LaO₆ReTa in P-4n2, tetragonal was studied in r2SCAN, where its net moment equals 0.00 μB per atom.